First-principles data

| crystal | system | theory | remark | result |
|---|---|---|---|---|
| low-density amorphous InGaZnO4 (5.53 g/cm³) with one O atom replaced by N | fourfold O site in the pristine host, with Ga at 1.83 Å, Zn at 1.98 and 2.49 Å, and In at 2.16 Å | HSE06 (relaxed in HSE06) | a learned potential made the glass; not checked against measurements, and a related check on crystals missed; the RPA puts such levels lower in energy; one site in one model | transition level ε(-/+) measured down from the CBM 1.14 eV |
| H at an interstitial site in amorphous In-Ga-Zn oxide (In:Ga:Zn = 2:1:1 at. ratio) | N = 171 atoms, sample 7 | DD-PBE0 | a learned potential made the glass; not checked against measurements | depth of the (+1/-1) level below the conduction band edge with each charge state at its most stable site and only the hydride counted at -1 -0.53 eV; E_CBM − ε(+1/-1), each charge state in its own ground-state site -0.16 eV |
| N on O's site in amorphous In-Ga-Zn oxide (In:Ga:Zn = 1:1:2) | at an O site originally bonded to Ga at 1.88 Å, Zn at 2.02 Å, Zn at 2.07 Å, Zn at 2.08 Å | HSE06 (relaxed in HSE06) | a learned potential made the glass; not checked against measurements, and a related check on crystals missed; the RPA puts such levels lower in energy; one site in one model; may include the glass's own relaxation; includes a lasting rearrangement of the glass | transition level ε(-/+) measured down from the CBM 1.61 eV |
| oxygen interstitial defect in a-In-Ga-O, In/Ga = 3/1 | at a site where it rests at charge 0 as a peroxide ion, with O bonded to In at 2.16 Å, In at 2.25 Å, In at 2.45 Å, and O bonded to Ga at 2.01 Å, In at 2.10 Å | DD-PBE0 | a learned potential made the glass; not checked against measurements, and a related check on crystals missed; a single hole may be bound too weakly; one site in one model; a lower form of another sort isn't counted | transition level ε(-/0) measured down from the CBM 0.08 eV; transition level ε(2-/-) measured down from the CBM 1.58 eV; transition level ε(-/0) measured from the VBM 2.89 eV; transition level ε(2-/-) measured from the VBM 1.39 eV |
| F_O defect in a-In-Ga-O (In/Ga = 1/5) | 3-fold O site, pre-defect distances 1.85/1.86 Å to Ga and 2.18 Å to In | DD-PBE0 | a learned potential made the glass; not checked against measurements; one site in one model | transition level ε(-/+) measured down from the CBM 0.10 eV |
| N_O defect in a-In-Ga-O (In/Ga = 1/1) | 3-fold O site, pre-defect distances 1.88/1.90 Å to Ga and 2.18 Å to In | HSE06 (relaxed in HSE06) | a learned potential made the glass; not checked against measurements, and a related check on crystals missed; the RPA puts such levels lower in energy; one site in one model; may include the glass's own relaxation | transition level ε(-/+) measured down from the CBM 0.71 eV |
| missing oxygen atom in the amorphous Ga2O3 network | average of all samples | DFT (r2SCAN) | a learned potential made the glass; not checked against measurements; the RPA puts such levels lower in energy | E_CBM − ε(+2/0), each charge state in its own ground-state site 0.09 eV |
| F_O in amorphous In-Ga-Zn-O (In:Ga:Zn = 10:1:1) | on the O site with neighbors In (2.08 Å), Zn (2.09 Å), In (2.11 Å) and In (2.52 Å) in the pristine host | DFT (r2SCAN) | a learned potential made the glass; not checked against measurements; one site in one model; may include the glass's own relaxation; the ion has left its site, so it's more like an interstitial near a neutral vacancy; in a larger cell the conduction band may take its electrons | transition level ε(-/+) measured down from the CBM -1.10 eV |
| one H substituting for O in amorphous In2O3 | average of 3 sites, each coordinated by 4 In | hybrid DFT (HSE06) | a learned potential made the glass; not checked against measurements; the RPA puts such levels lower in energy; leaves out sites that trap nothing; some of its traps are shallow in r2SCAN, and may ionise in a larger cell | transition level ε(-/+) measured down from the CBM -1.21 eV; (+1/-1) charge transition level below the conduction band minimum, after any downhill hop in each charge state -1.50 eV |
| interstitial O in amorphous In-Zn oxide (In:Zn = 1:3) | at a site where it rests at charge 0 as a peroxide ion, with O bonded to Zn at 1.99 Å, In at 2.20 Å, In at 2.52 Å, and O bonded to Zn at 1.95 Å, In at 2.14 Å | hybrid DFT (HSE06) | a learned potential made the glass; not checked against measurements, and a related check on crystals missed; the RPA puts such levels lower in energy; one site in one model | transition level ε(2-/0) measured down from the CBM 0.40 eV |
| N_O in amorphous In-Ga-Zn-O (In:Ga:Zn = 5:1:6) | site-averaged | HSE06 (relaxed in HSE06) | a learned potential made the glass; not checked against measurements, and a related check on crystals missed; the RPA puts such levels lower in energy | transition level ε(-/+) measured down from the CBM 0.52 eV |
| interstitial O2 molecule in amorphous In-Ga-Zn oxide (In:Ga:Zn = 2:1:2) | at a site next to a void, relaxing in charge state 0 to triplet O2 with one O–Zn bond of 2.45 Å and the other O not bonded to any metal | DD-PBE0 | a learned potential made the glass; not checked against measurements, and a related check on crystals missed; one site in one model; includes a lasting rearrangement of the glass | transition level ε(2-/0) measured down from the CBM 0.82 eV; transition level ε(-/0) measured down from the CBM 1.03 eV |